SnHf<sub>4</sub>S<sub>7</sub>Se<sub>3</sub> (P3m1, #156), substitutional Bi impurity at the Hf site (site 3 of 4), substituted fraction x = 1/12
functional: r2SCAN+rVV10
ΔE<sub>sub</sub>: 5.3 eV

Ti<sub>2</sub>ZrHf<sub>3</sub>S<sub>4</sub>Se<sub>8</sub> (P1, #1)
functional: rVV10
ΔE<sub>f</sub>: -1.3 eV atom⁻¹

AlB2-type YB<sub>2</sub> (P6/mmm, #191), substitutional Cr impurity at the Y site, substituted fraction x = 1/8
functional: LDA
average DOS within approximately ±0.4 eV of the Fermi level: 0.311 states/eV per atom
spin polarization near the Fermi level: -7.92 %
total magnetization of the cell: 0.884 μ_B
highest spin moment of any atom: 1.277 μ_B

Rh<sub>2</sub>MnZr (P4/mmm, #123), neutral Rh on the Mn site, 32-atom supercell, elemental reference states
functional: MACE-MPA-0 (machine-learned potential)
remark: not the ground state
defect formation energy: 0.0 eV

PtZrSi<sub>2</sub> (Cmcm, #63), substitutional As impurity at the Si site (3-fold site), substituted fraction x = 1/36
functional: r2SCAN+D3(BJ)-ATM+SOC
average DOS within approximately ±0.4 eV of the Fermi level: 0.235 states/eV per atom

Ga<sub>5</sub>Rh<sub>2</sub> (P-1, #2), neutral Rh-site vacancy, gallium-rich, 28 atoms/cell
functional: r2SCAN
defect formation energy: 0.6 eV

Au<sub>2</sub>YSi<sub>2</sub> (I4/mmm, #139), substitutional Sb impurity at the Si site, substituted fraction x = 1/10
functional: PBEsol
ΔE<sub>sub</sub>: 1.0 eV

BaSiTe<sub>3</sub>(100) slab (P-1, #2), 5.6 Å thick
functional: r2SCAN
⟨d<sub>NN</sub>⟩: 2.697 Å
geometric slab thickness excluding atomic radii: 3.522 Å
minimum distance between any two atoms: 2.479 Å